Computed values

* (110) Heusler Ni2CuSn surface: DFT (r2SCAN) adsorption energy of intact H2 (r²SCAN) -0.24 eV
* trigonal Pb2 Ra1 Se2 Te1 [P-3m1, no. 164]: DFT (r2SCAN) ε∞ (r2SCAN) 11.39